PBE+U predicts that MnCo2Nb2O8 (C2/c) has a volume per atom of 11.9 Å³/atom.